Simulation summary

## MoNiGa in Imma, orthorhombic
r²SCAN results
free-carrier plasma energy without interband screening: 3.54 eV
minimum unscreened ħω_p over polarizations: 3.28 eV
lowest plasmon excitation energy: 19.83 eV
localized surface plasmon resonance quality factor −ε1/ε2 at 633 nm: 0.01
solar absorptivity of the opaque material: 39 %
VLT (10 nm film): 17 %

## La2MnAu3Ge4 in P-4m2, tetragonal
r²SCAN results
ρλ along the worst axis: 63.7 ×10⁻¹⁶ Ω m²
transport spin polarisation: 55 %

## Fr2SiO2(OH)2 in P-1
r²SCAN results
energy above the ground-state hull: 9 meV/atom
ρ: 5.83 g cm⁻³
SOC-corrected formation energy: -2.003 eV/atom

## NbNi2Pt6 in C2/m
r²SCAN results
minimum Nb–Pt interatomic distance: 2.65 Å
minimum Ni–Pt interatomic distance: 2.66 Å
closest Pt–Pt contact distance: 2.66 Å

## Rb5AsS4F2 in Amm2
r2SCAN+rVV10 results
hole effective mass along the b axis: 3.3 m_0
mh* (∥ c): 9.5 m_0

## CrV3(PO4)6 in R3, rhombohedral
r2SCAN+U results
width of the fully spin-polarized energy window below the VBM: 0.75 eV
conduction band edge splitting ΔEc between spin channels: 0.08 eV

## LaMgMnSnO6 in Pc, monoclinic
r2SCAN+U shifted to the HSE06 gap results
static refractive index n(0): 2.04
high-frequency dielectric constant: 4.17
real refractive index (589 nm): 2.10
long-wavelength Δn: 0.133
birefringence value (Δn) at λ = 589 nm: 0.157
Abbe value: 26

## MnCo4Al5 in P4/mmm
r²SCAN results
Mn-3d N(EF) per eV per Mn atom: 0.67
Co-3d N(EF) per eV per Co atom: 0.37
Al-3p N(EF) per eV per Al atom: 0.11

## C3H6BiI2NS2 in C2/c, monoclinic
r2SCAN+rVV10 shifted to the HSE06 gap results
threshold energy for direct absorption of 1 per micrometer: 3.44 eV
calculated E_onset − Eg: 0.06 eV
threshold energy for direct absorption of 10 per micrometer: 3.45 eV
absorption coefficient at 589 nm from direct transitions: 0.00 per μm
ideal PCE at 0.5 μm absorber thickness (direct transitions only): 1.5 %

## KLi2AsBr6 in R-3
r2SCAN+rVV10 results
centre of gravity of the occupied Br 4p states with respect to the top of the valence band: -1.59 eV

## NaSrNpBr6 in P-31c
r2SCAN+rVV10 results
Np spin moment magnitude (with SOC): 3.64 μB
spin contribution to the total magnetic moment with SOC: 3.88 μB per formula unit

## K2VTe3O12 in R-3m, rhombohedral
r²SCAN results
mean Bader basin volume V_Bader of K: 22.4 Å³
mean Bader basin volume V_Bader of V: 6.7 Å³
mean Bader basin volume V_Bader of Te: 8.5 Å³
mean Bader basin volume V_Bader of O: 14.6 Å³

## Li3CuFe2O6 in C2/m
HSE results
calculated energy gap: 2.08 eV

## Ca2Ag4In3 in Cmce, orthorhombic
r²SCAN results
L* (CIELAB colour): 88
colour parameter a*: -1
b*: 6
C* (CIELAB color): 6

## MnCo2GaN in P4/mmm, tetragonal
r²SCAN results
principal component of the electric field gradient at the manganese site: -9.12 ×10²¹ V/m²
electric field gradient asymmetry η at the manganese nucleus: 0.00
size of the Mn NMR quadrupolar coupling CQ: 72.8 MHz
highest NQR transition frequency for Mn: 21.8 MHz
principal component of the electric field gradient at the cobalt site: -5.08 ×10²¹ V/m²
electric field gradient asymmetry η at the cobalt nucleus: 0.52

## CeAuGe in P63mc
r²SCAN results
4s-projected electron count per Ge site in the occupied bands: 1.4
occupied Ge 4s band center relative to the Fermi level: -8.89 eV
4p-projected electron count per Ge site in the occupied bands: 3.2
occupied Ge 4p band center relative to the Fermi level: -2.73 eV